DFT results

3R-indium monoselenide, applied [1-100]–[11-20] shear of +1.12%; HSE06+D3; mean distance to the nearest neighbour: 2.637 Å; shortest distance from In to its first shell of neighbours: 2.637 Å; longest distance from In to its first shell of neighbours: 2.789 Å